We ran LAK on r2SCAN geometries on an O atom (neighbours Ga at 1.81 Å (which has 4 O), Zn at 1.96 Å (4 O), In at 2.00 Å (4 O); 2.56 Å from the defect) at an O vacancy (charge +2; the missing O was bonded to 2 In and 1 Zn; nearest metals In at 2.0 Å, In at 2.1 Å, Zn at 2.8 Å, Zn at 3.5 Å and Ga at 3.6 Å) in amorphous InGaZnO4 (a-InGaZnO4) (remark: such values missed their lab check; a learned potential made the glass; includes a lasting rearrangement of the glass; the sign means little, as η is near 1) and found that its ¹⁷O QCC (C_Q) is 5.02 MHz and its EFG tensor asymmetry is 0.98.